Relaxed structures from a DFT study of these cases:
- a regular Si-Si bond with added OH near the interface of nitrided SiO2 on Si(001)
- a regular Si-Si bond near the interface of nitrided SiO2 on Si(001)

They can include metastable forms and reference structures, such as a clean host or a free molecule. Learned potentials proposed many of the starting structures, and made any amorphous part.

A periodic cell (H6N9O80Si169, charge +1), relaxed in r2SCAN:
264
Lattice="12.1738 0 0 0 12.1738 0 0.1774 0.0424 29.7856" pbc="T T T"
O 0.749 5.769 0.135
O 4.864 9.845 0.173
O 7.213 2.589 0.306
Si 10.693 11.723 0.336
Si 1.609 0.289 0.369
Si 4.037 5.386 0.548
Si 8.761 3.049 0.551
O 1.295 3.411 0.639
Si 10.768 7.874 0.599
Si 6.359 10.365 0.615
Si 5.779 1.912 0.663
Si 8.486 6.996 0.731
Si 3.418 9.279 0.728
Si 0.078 6.338 1.561
Si 9.791 1.263 1.732
Si 1.413 2.212 1.746
Si 10.944 9.874 1.806
Si 4.855 3.666 1.897
Si 8.613 4.963 1.883
Si 3.759 7.29 1.876
Si 7.35 8.646 1.907
Si 6.102 0.038 2.003
Si 2.417 10.938 1.967
Si 11.643 1.846 3.097
Si 10.562 5.439 3.089
Si 1.842 6.758 3.124
Si 8.027 0.621 3.213
Si 3.081 2.976 3.248
Si 6.738 4.325 3.192
Si 5.558 7.921 3.244
Si 9.168 9.286 3.244
Si 0.594 10.305 3.245
Si 4.238 11.645 3.298
Si 9.859 7.328 4.441
Si 0.036 0.032 4.525
Si 7.38 2.479 4.528
Si 11.059 3.651 4.522
Si 2.434 4.888 4.485
Si 6.151 6.107 4.597
Si 1.254 8.51 4.585
Si 4.898 9.764 4.567
Si 3.702 1.252 4.683
Si 8.58 11.032 4.654
Si 1.837 0.63 5.946
Si 5.576 1.866 5.941
Si 9.208 3.084 5.884
Si 0.667 4.281 5.911
Si 4.274 5.495 5.88
Si 8.03 6.724 5.863
Si 11.602 7.921 5.915
Si 3.087 9.139 5.926
Si 6.725 10.386 5.933
Si 10.43 11.62 5.953
Si 7.376 8.538 7.243
Si 6.145 0.032 7.299
Si 9.806 1.275 7.279
Si 1.27 2.475 7.293
Si 4.92 3.694 7.27
Si 8.603 4.91 7.257
Si 0.047 6.105 7.272
Si 3.696 7.309 7.278
Si 11.02 9.76 7.276
Si 2.476 10.97 7.276
Si 7.987 0.64 8.63
Si 11.62 1.88 8.648
Si 3.106 3.075 8.647
Si 6.754 4.314 8.614
Si 10.41 5.517 8.642
Si 1.869 6.709 8.643
Si 5.546 7.928 8.614
Si 9.181 9.157 8.623
Si 0.671 10.352 8.64
Si 4.304 11.592 8.63
Si 0.067 0.026 9.965
Si 3.709 1.239 9.993
Si 7.373 2.476 9.964
Si 11.03 3.708 10.004
Si 2.5 4.902 10.022
Si 6.144 6.123 10.003
Si 9.784 7.341 10.002
Si 1.269 8.532 10.01
Si 4.915 9.758 9.979
Si 8.577 10.978 9.982
Si 1.882 0.615 11.344
Si 5.551 1.862 11.318
Si 9.193 3.111 11.326
Si 6.737 10.383 11.334
Si 10.422 11.581 11.309
Si 0.679 4.277 11.385
Si 4.319 5.554 11.389
Si 7.965 6.718 11.373
Si 11.607 7.949 11.365
Si 3.099 9.132 11.365
Si 9.843 1.263 12.608
Si 6.13 0.04 12.693
Si 1.312 2.423 12.724
Si 4.973 3.697 12.666
Si 8.586 4.893 12.747
Si 12.228 6.124 12.713
Si 7.307 8.549 12.697
Si 11.005 9.792 12.723
Si 2.465 10.953 12.709
Si 3.714 7.374 12.814
Si 8.024 0.725 13.938
Si 11.636 1.758 14.037
Si 3.188 3.057 14.014
Si 9.135 9.18 14.007
Si 4.281 11.575 14.046
Si 6.738 4.312 14.098
Si 10.446 5.468 14.085
Si 1.833 6.723 14.121
Si 0.654 10.343 14.124
Si 5.556 8.011 14.19
Si 9.741 7.342 15.347
Si 8.433 11.057 15.294
Si 3.748 1.237 15.389
Si 7.354 2.446 15.4
Si 11.116 3.578 15.39
Si 2.54 4.844 15.36
Si 6.171 6.119 15.501
Si 12.219 12.156 15.521
Si 1.213 8.533 15.558
Si 4.94 9.902 15.567
Si 9.158 3.32 16.619
H 10.881 9.614 16.621
Si 10.315 11.228 16.624
Si 5.727 1.315 16.667
Si 0.895 3.86 16.685
Si 4.184 5.833 16.706
Si 6.569 11.251 16.738
Si 1.865 0.897 16.758
Si 7.925 7.025 16.768
Si 11.399 8.085 16.813
Si 3.184 8.892 16.82
O 8.854 4.949 16.886
O 3.684 7.354 17.037
O 7.259 8.574 17.028
O 1.369 2.387 17.269
H 9.535 5.238 17.517
O 0.663 4.873 17.941
H 5.542 1.855 18.038
O 2.306 12.129 18.026
O 9.351 2.902 18.19
O 4.251 5.154 18.191
N 9.966 11.187 18.306
O 0.394 10.439 18.436
N 7.157 10.848 18.388
Si 7.015 9.147 18.537
N 2.987 9.464 18.466
Si 1.948 10.773 18.848
O 5.544 8.743 19.016
Si 8.369 6.807 19.075
Si 8.475 11.633 19.147
Si 11.183 7.492 19.264
Si 11.225 10.548 19.34
O 8.195 1.044 19.388
Si 8.488 2.632 19.538
Si 0.837 5.226 19.51
O 8.112 8.39 19.485
O 7.109 5.958 19.608
Si 4.061 8.714 19.629
O 7.038 3.365 19.729
Si 3.83 5.557 19.711
N 9.931 6.222 19.657
O 0.437 6.807 19.651
O 2.342 4.968 20.026
O 3.741 7.158 19.956
N 10.992 8.995 20.136
O 11.878 4.382 20.298
O 1.952 11.015 20.441
Si 6.578 4.73 20.504
O 11.328 11.719 20.457
O 4.967 4.841 20.626
Si 10.361 4.801 20.734
O 8.777 11.11 20.658
N 9.429 3.277 20.846
O 4.033 9.6 20.988
Si 10.075 11.657 21.5
Si 2.917 10.569 21.666
O 7.338 4.932 21.924
Si 10.747 8.98 21.876
O 9.812 0.88 22.161
O 10.475 5.351 22.268
O 9.437 8.15 22.297
O 3.482 11.94 22.295
Si 9.31 2.393 22.369
O 10.496 10.471 22.485
O 12.056 8.437 22.65
O 2.167 9.706 22.788
O 5.842 0.501 23.093
O 7.837 2.237 23.06
O 10.381 3.015 23.385
O 5.435 5.48 23.446
Si 7.032 5.61 23.367
O 7.394 7.187 23.499
Si 4.301 0.319 23.564
O 0.418 4.454 23.613
Si 10.985 4.5 23.565
Si 0.97 9.095 23.664
Si 8.697 8.129 23.755
Si 6.979 1.216 24.008
O 2.89 5.24 24.009
O 3.85 1.776 24.151
O 8.367 9.625 24.314
O 7.794 4.772 24.525
O 7.919 0.056 24.574
Si 4.371 5.42 24.633
O 1.475 7.907 24.63
O 0.374 10.262 24.592
Si 1.569 4.64 24.724
H 9.573 7.474 24.718
O 4.129 11.397 24.743
O 10.367 5.051 24.944
O 10.28 11.416 25.095
Si 8.722 10.971 25.168
O 6.175 1.942 25.253
Si 4.618 2.454 25.442
O 1.872 3.288 25.546
O 4.658 4.076 25.494
O 4.536 6.785 25.482
Si 8.96 4.636 25.651
Si 11.659 10.909 25.762
O 1.087 5.643 25.873
O 5.345 9.391 25.879
Si 0.902 7.217 25.98
Si 4.339 10.647 26.144
O 9.04 3.132 26.245
O 11.503 7.457 26.21
Si 5.26 7.864 26.453
O 0.347 12.059 26.492
O 2.961 9.99 26.713
O 8.351 10.745 26.72
O 6.742 7.376 26.789
N 3.761 2.038 26.898
O 8.682 5.637 26.864
O 11.262 9.882 26.937
Si 2.281 2.931 27.077
O 1.688 7.758 27.267
O 9.218 8.184 27.254
Si 10.814 8.396 27.327
O 4.839 11.739 27.25
O 10.787 1.487 27.476
Si 8.138 7.009 27.491
Si 9.382 2.261 27.579
O 1.142 2.027 27.741
Si 2.861 8.73 27.74
Si 12.234 0.848 27.766
N 8.221 1.043 27.843
H 7.255 1.337 27.768
O 4.291 7.948 27.753
Si 4.2 0.841 28.048
O 2.338 4.247 28.046
Si 8.433 11.546 28.127
O 9.526 3.312 28.825
O 11.347 8.063 28.801
O 9.854 11.331 28.902
O 2.938 0.41 28.971
O 5.34 1.474 29.008
O 7.287 10.854 29.033
O 7.921 6.801 29.065
H 5.124 5.63 29.176
O 2.562 9.188 29.246
N 0.205 0.109 29.347
Si 2.094 4.702 29.602

A periodic cell (H6N9O80Si169, charge -1), relaxed in r2SCAN:
264
Lattice="12.1738 0 0 0 12.1738 0 0.1774 0.0424 29.7856" pbc="T T T"
O 0.75 5.765 0.125
O 4.863 9.849 0.165
O 7.219 2.594 0.296
Si 10.702 11.719 0.336
Si 1.618 0.286 0.369
Si 4.038 5.385 0.547
Si 8.768 3.047 0.554
O 1.295 3.407 0.632
Si 10.775 7.88 0.596
Si 6.363 10.364 0.608
Si 5.787 1.913 0.66
Si 8.494 6.996 0.728
Si 3.419 9.278 0.723
Si 0.08 6.337 1.554
Si 9.796 1.26 1.73
Si 1.417 2.21 1.745
Si 10.946 9.875 1.809
Si 4.859 3.665 1.895
Si 8.617 4.964 1.882
Si 3.761 7.291 1.873
Si 7.35 8.645 1.9
Si 6.108 0.038 1.996
Si 2.421 10.936 1.966
Si 11.647 1.846 3.095
Si 10.564 5.442 3.087
Si 1.841 6.757 3.119
Si 8.03 0.62 3.211
Si 3.084 2.976 3.245
Si 6.742 4.327 3.192
Si 5.559 7.921 3.24
Si 9.165 9.289 3.242
Si 0.597 10.306 3.244
Si 4.243 11.646 3.294
Si 9.856 7.332 4.438
Si 0.037 0.032 4.525
Si 7.383 2.478 4.526
Si 11.059 3.651 4.518
Si 2.434 4.888 4.483
Si 6.151 6.109 4.596
Si 1.251 8.509 4.582
Si 4.898 9.765 4.564
Si 3.704 1.252 4.68
Si 8.578 11.034 4.655
Si 1.839 0.631 5.944
Si 5.578 1.865 5.94
Si 9.209 3.084 5.884
Si 0.665 4.282 5.908
Si 4.274 5.496 5.879
Si 8.029 6.728 5.864
Si 11.597 7.928 5.912
Si 3.084 9.141 5.921
Si 6.721 10.389 5.935
Si 10.428 11.623 5.952
Si 7.378 8.545 7.246
Si 6.139 0.032 7.305
Si 9.804 1.275 7.282
Si 1.262 2.473 7.291
Si 4.919 3.692 7.266
Si 8.602 4.912 7.255
Si 12.213 6.109 7.263
Si 3.694 7.313 7.271
Si 11.017 9.766 7.278
Si 2.473 10.97 7.275
Si 7.984 0.637 8.634
Si 3.101 3.07 8.638
Si 6.751 4.316 8.611
Si 10.407 5.519 8.639
Si 1.86 6.718 8.628
Si 5.543 7.934 8.609
Si 9.181 9.167 8.631
Si 0.667 10.364 8.642
Si 4.295 11.59 8.637
Si 11.616 1.877 8.655
Si 12.229 0.026 9.985
Si 3.677 1.234 9.996
Si 7.365 2.475 9.959
Si 11.022 3.71 10.004
Si 2.49 4.906 9.994
Si 6.142 6.13 9.995
Si 9.784 7.344 9.998
Si 1.269 8.541 9.999
Si 4.924 9.759 9.986
Si 8.58 10.986 10.003
Si 5.528 1.853 11.294
Si 9.184 3.104 11.325
Si 10.42 11.588 11.349
Si 1.855 0.625 11.38
Si 0.686 4.278 11.368
Si 4.298 5.566 11.358
Si 7.961 6.727 11.367
Si 11.611 7.957 11.355
Si 3.097 9.139 11.358
Si 6.742 10.385 11.356
Si 9.837 1.281 12.644
Si 4.926 3.695 12.609
Si 6.128 0.061 12.693
Si 8.565 4.892 12.725
Si 12.246 6.127 12.681
Si 7.335 8.552 12.72
Si 10.996 9.771 12.741
Si 2.456 10.943 12.719
Si 1.264 2.448 12.761
Si 3.712 7.376 12.799
Si 8.002 0.744 13.958
Si 3.178 3.058 14.009
Si 6.679 4.282 14.026
Si 10.454 5.472 14.021
Si 4.282 11.577 14.042
Si 11.591 1.843 14.124
Si 1.839 6.729 14.116
Si 9.156 9.148 14.072
Si 0.653 10.316 14.133
Si 5.557 7.995 14.176
Si 8.516 11.072 15.274
Si 3.774 1.246 15.391
Si 7.404 2.539 15.404
Si 2.511 4.839 15.359
Si 6.143 6.07 15.448
Si 9.776 7.253 15.353
Si 10.947 3.706 15.5
Si 4.965 9.89 15.543
Si 12.235 12.142 15.478
Si 1.191 8.502 15.578
H 9.793 1.852 16.345
Si 5.792 1.313 16.622
Si 8.818 4.053 16.648
Si 1.853 0.909 16.711
Si 0.827 3.88 16.672
Si 4.172 5.822 16.705
Si 7.982 6.747 16.717
Si 6.629 11.221 16.686
Si 10.221 11.829 16.679
Si 3.195 8.889 16.79
Si 11.387 8.009 16.862
H 10.827 9.386 16.893
O 3.7 7.354 17.031
O 7.285 8.371 16.991
O 9.871 1.215 17.073
O 1.319 2.391 17.208
H 5.563 1.807 18.008
O 0.735 4.869 17.966
O 2.291 12.154 18.001
O 8.858 3.532 18.237
O 4.254 5.165 18.208
N 7.207 10.771 18.327
N 9.974 11.135 18.259
N 3.037 9.495 18.434
O 0.433 10.399 18.417
Si 7.079 9.042 18.456
Si 1.965 10.784 18.812
Si 8.416 6.643 19.019
O 5.594 8.715 19.005
Si 8.499 11.644 19.068
O 8.249 1.093 19.249
Si 11.199 7.414 19.248
Si 11.219 10.488 19.251
O 8.144 8.239 19.413
Si 8.358 2.7 19.515
Si 0.856 5.191 19.54
O 7.163 5.785 19.576
Si 4.104 8.731 19.587
Si 3.826 5.585 19.722
N 9.962 6.168 19.683
O 0.444 6.757 19.734
O 3.722 7.19 19.936
O 6.872 3.207 20.005
O 2.362 4.96 20.072
N 10.99 8.948 20.094
O 11.901 4.308 20.301
O 1.989 11.034 20.411
O 11.338 11.648 20.404
Si 6.544 4.691 20.576
O 8.744 11.159 20.609
Si 10.372 4.753 20.692
O 4.947 4.92 20.69
N 9.405 3.256 20.811
O 4.067 9.608 20.963
Si 10.077 11.637 21.426
Si 2.936 10.559 21.627
Si 10.738 8.962 21.815
O 7.337 4.973 21.972
O 9.846 0.854 22.129
O 10.491 5.306 22.241
Si 9.327 2.363 22.314
O 9.437 8.127 22.285
O 3.489 11.922 22.301
O 10.458 10.448 22.432
O 12.039 8.441 22.636
O 2.173 9.693 22.751
O 7.862 2.215 23.047
O 5.854 0.489 23.093
O 10.388 2.977 23.359
Si 7.039 5.634 23.407
Si 10.987 4.461 23.53
O 5.44 5.523 23.486
Si 4.313 0.303 23.556
O 0.423 4.419 23.611
O 7.415 7.201 23.576
Si 0.966 9.098 23.623
Si 8.737 8.134 23.752
Si 6.996 1.213 23.991
O 2.892 5.235 24.014
O 3.856 1.758 24.15
O 8.395 9.627 24.319
O 7.92 0.055 24.589
O 7.775 4.77 24.567
O 1.463 7.916 24.612
O 0.394 10.274 24.566
Si 1.567 4.629 24.716
Si 4.364 5.42 24.65
H 9.635 7.498 24.709
O 4.154 11.387 24.747
O 10.371 5.022 24.915
O 10.299 11.433 25.084
O 6.187 1.945 25.239
Si 8.743 10.976 25.157
Si 4.629 2.444 25.432
O 1.877 3.282 25.549
O 4.654 4.066 25.496
O 4.508 6.772 25.529
Si 8.976 4.628 25.647
Si 11.677 10.912 25.735
O 1.089 5.642 25.86
O 5.361 9.377 25.893
Si 0.908 7.217 25.961
Si 4.357 10.639 26.146
O 11.511 7.443 26.223
O 9.051 3.128 26.255
Si 5.267 7.852 26.471
O 0.363 12.053 26.486
O 2.977 9.987 26.715
O 8.379 10.746 26.715
O 6.748 7.348 26.795
N 3.771 2.029 26.893
O 8.731 5.64 26.865
O 11.275 9.879 26.907
Si 2.292 2.924 27.074
O 1.709 7.751 27.247
O 9.224 8.19 27.258
Si 10.822 8.401 27.32
O 4.853 11.731 27.254
O 10.799 1.479 27.476
Si 8.156 7.001 27.486
Si 9.396 2.256 27.583
O 1.154 2.019 27.741
Si 2.871 8.726 27.74
Si 12.247 0.839 27.762
H 7.269 1.333 27.775
O 4.307 7.956 27.778
N 8.235 1.038 27.852
Si 4.211 0.835 28.045
O 2.348 4.24 28.044
Si 8.447 11.539 28.123
O 9.543 3.305 28.829
O 11.356 8.088 28.799
O 9.866 11.321 28.9
O 2.949 0.406 28.969
O 5.349 1.476 29.002
O 7.296 10.846 29.023
O 7.934 6.793 29.06
H 5.12 5.626 29.17
O 2.558 9.185 29.243
N 0.215 0.102 29.344
Si 2.097 4.698 29.599

A periodic cell (H6N9O80Si169, charge +1), relaxed in r2SCAN:
264
Lattice="12.1738 0 0 0 12.1738 0 0.1774 0.0424 29.7856" pbc="T T T"
O 0.751 5.769 0.129
O 4.865 9.847 0.168
O 7.218 2.592 0.305
Si 10.7 11.72 0.334
Si 1.615 0.288 0.368
Si 4.039 5.384 0.547
Si 8.767 3.049 0.553
O 1.296 3.412 0.639
Si 10.771 7.879 0.597
Si 6.363 10.365 0.607
Si 5.785 1.913 0.663
Si 8.491 6.995 0.729
Si 3.419 9.278 0.722
Si 0.08 6.339 1.555
Si 9.795 1.26 1.731
Si 1.416 2.21 1.743
Si 10.945 9.875 1.809
Si 4.858 3.665 1.897
Si 8.615 4.963 1.884
Si 3.761 7.289 1.873
Si 7.351 8.645 1.902
Si 6.107 0.036 2
Si 2.421 10.936 1.966
Si 11.647 1.842 3.096
Si 10.565 5.439 3.087
Si 1.843 6.755 3.12
Si 8.03 0.616 3.212
Si 3.084 2.971 3.246
Si 6.741 4.323 3.193
Si 5.561 7.918 3.24
Si 9.167 9.285 3.244
Si 0.597 10.302 3.244
Si 4.243 11.641 3.296
Si 9.86 7.326 4.44
Si 0.038 0.027 4.525
Si 7.381 2.474 4.527
Si 11.059 3.648 4.518
Si 2.434 4.883 4.481
Si 6.152 6.105 4.596
Si 1.254 8.505 4.582
Si 4.9 9.759 4.565
Si 3.704 1.247 4.682
Si 8.579 11.029 4.657
Si 1.84 0.624 5.945
Si 5.577 1.86 5.942
Si 9.21 3.078 5.883
Si 0.666 4.276 5.907
Si 4.274 5.488 5.876
Si 8.031 6.721 5.862
Si 11.603 7.918 5.914
Si 3.088 9.134 5.923
Si 6.723 10.381 5.936
Si 10.432 11.614 5.954
Si 7.379 8.534 7.245
Si 6.14 0.025 7.304
Si 9.806 1.268 7.28
Si 1.265 2.469 7.288
Si 4.919 3.688 7.268
Si 8.604 4.905 7.254
Si 0.048 6.099 7.27
Si 3.694 7.301 7.271
Si 11.022 9.755 7.279
Si 2.476 10.962 7.277
Si 7.986 0.627 8.63
Si 11.62 1.869 8.65
Si 3.099 3.068 8.64
Si 6.755 4.31 8.611
Si 10.41 5.511 8.638
Si 1.87 6.703 8.641
Si 5.544 7.916 8.604
Si 9.184 9.152 8.628
Si 0.673 10.345 8.645
Si 4.298 11.584 8.638
Si 0.063 0.016 9.973
Si 3.682 1.234 9.993
Si 7.368 2.465 9.954
Si 11.031 3.702 9.999
Si 2.503 4.894 10.018
Si 6.146 6.12 10.001
Si 9.788 7.332 10.002
Si 1.271 8.523 10.013
Si 4.914 9.738 9.973
Si 8.579 10.972 9.993
Si 5.535 1.851 11.295
Si 9.19 3.095 11.312
Si 6.735 10.353 11.33
Si 10.426 11.572 11.328
Si 1.863 0.61 11.368
Si 0.68 4.276 11.379
Si 4.324 5.542 11.388
Si 7.965 6.72 11.372
Si 11.608 7.941 11.369
Si 3.104 9.119 11.367
Si 9.844 1.266 12.616
Si 6.092 12.19 12.648
Si 1.288 2.437 12.742
Si 4.972 3.676 12.66
Si 8.579 4.878 12.721
Si 12.242 6.118 12.714
Si 7.332 8.544 12.724
Si 11.001 9.773 12.739
Si 2.455 10.932 12.714
Si 3.719 7.356 12.815
Si 7.982 0.676 13.868
Si 3.187 3.049 14.015
Si 10.422 5.484 14.049
Si 4.274 11.557 14.042
Si 11.608 1.81 14.086
Si 6.749 4.277 14.086
Si 1.843 6.72 14.133
Si 9.154 9.167 14.066
Si 0.657 10.304 14.132
Si 5.569 7.979 14.192
Si 7.337 2.379 15.345
Si 8.455 11.085 15.286
Si 3.745 1.226 15.386
Si 11.061 3.699 15.441
Si 2.544 4.834 15.365
Si 9.787 7.298 15.369
Si 6.161 6.056 15.501
Si 12.246 12.137 15.479
Si 1.201 8.502 15.584
Si 4.948 9.876 15.553
Si 9.23 2.859 16.621
Si 10.226 11.734 16.637
Si 1.854 0.899 16.742
Si 5.729 1.278 16.655
Si 0.891 3.882 16.7
Si 4.176 5.816 16.742
Si 7.934 6.976 16.725
Si 6.582 11.218 16.721
Si 3.188 8.884 16.813
Si 11.401 8.052 16.872
H 10.848 9.443 16.857
O 3.709 7.352 17.041
O 7.273 8.501 17.02
O 9.99 1.324 17.098
O 1.306 2.377 17.252
H 10.397 1.413 17.976
H 5.574 1.855 18.017
O 0.744 4.882 17.972
O 2.299 12.151 18.025
O 8.882 3.415 18.134
O 4.23 5.159 18.238
N 9.967 11.191 18.262
O 0.417 10.434 18.414
N 7.176 10.803 18.373
Si 7.043 9.089 18.532
N 3.016 9.489 18.451
Si 1.956 10.784 18.838
Si 8.405 6.664 19.023
O 5.566 8.711 19.024
Si 8.478 11.65 19.1
O 8.285 1.116 19.216
Si 11.192 7.449 19.257
Si 11.218 10.511 19.27
O 8.125 8.257 19.429
Si 8.336 2.726 19.528
O 7.158 5.78 19.532
Si 0.846 5.209 19.552
Si 4.073 8.736 19.621
N 9.951 6.193 19.667
O 0.431 6.776 19.73
Si 3.805 5.591 19.753
O 6.857 3.242 19.958
O 3.697 7.195 19.955
O 2.342 4.966 20.098
N 10.977 8.979 20.099
O 11.875 4.32 20.277
O 1.962 11.022 20.432
O 11.317 11.699 20.389
Si 6.535 4.722 20.578
O 8.742 11.177 20.626
Si 10.365 4.791 20.703
O 4.942 4.938 20.703
N 9.387 3.293 20.788
O 4.059 9.629 20.975
Si 10.078 11.669 21.446
Si 2.925 10.575 21.658
Si 10.741 8.986 21.838
O 7.346 5.005 21.951
O 9.835 0.901 22.097
O 10.495 5.34 22.238
Si 9.301 2.4 22.32
O 9.432 8.162 22.285
O 3.477 11.946 22.3
O 10.48 10.483 22.435
O 12.05 8.459 22.625
O 2.179 9.695 22.772
O 7.834 2.237 23.021
O 5.845 0.499 23.09
O 10.373 3.017 23.337
Si 7.04 5.647 23.408
Si 10.992 4.492 23.538
O 5.445 5.513 23.477
Si 4.304 0.318 23.566
O 0.425 4.433 23.601
O 7.412 7.216 23.559
Si 0.967 9.101 23.643
Si 8.725 8.157 23.759
Si 6.984 1.227 23.991
O 2.893 5.24 24.009
O 3.854 1.774 24.154
O 8.387 9.653 24.307
O 7.794 4.777 24.546
O 7.938 0.083 24.563
Si 4.366 5.428 24.648
O 1.452 7.91 24.615
O 0.383 10.279 24.568
Si 1.57 4.635 24.717
H 9.628 7.517 24.707
O 4.142 11.392 24.742
O 10.374 5.044 24.917
O 10.298 11.443 25.081
O 6.185 1.958 25.236
Si 8.74 10.999 25.158
Si 4.625 2.458 25.441
O 1.876 3.287 25.546
O 4.657 4.079 25.498
O 4.515 6.788 25.507
Si 8.979 4.64 25.651
Si 11.672 10.92 25.745
O 1.08 5.642 25.858
O 5.356 9.387 25.888
Si 0.898 7.217 25.972
Si 4.349 10.645 26.146
O 9.06 3.138 26.249
O 11.501 7.448 26.223
Si 5.264 7.862 26.466
O 0.362 12.059 26.489
O 2.969 9.989 26.712
O 8.367 10.766 26.709
O 6.744 7.358 26.791
N 3.769 2.039 26.898
O 8.72 5.651 26.861
O 11.265 9.885 26.91
Si 2.288 2.931 27.076
O 4.847 11.74 27.249
O 1.7 7.755 27.252
O 9.216 8.2 27.258
Si 10.814 8.407 27.324
O 10.796 1.483 27.475
Si 8.148 7.012 27.489
Si 9.395 2.264 27.583
O 1.151 2.026 27.743
Si 2.865 8.729 27.739
Si 12.244 0.846 27.764
H 7.265 1.349 27.792
O 4.3 7.956 27.77
N 8.23 1.05 27.851
Si 4.208 0.841 28.047
O 2.342 4.248 28.044
Si 8.441 11.552 28.124
O 9.538 3.314 28.83
O 11.35 8.091 28.801
O 9.861 11.327 28.899
O 2.946 0.409 28.97
O 5.348 1.475 29.006
O 7.292 10.854 29.024
O 7.929 6.797 29.062
H 5.128 5.627 29.175
O 2.558 9.187 29.244
N 0.212 0.105 29.345
Si 2.097 4.702 29.6
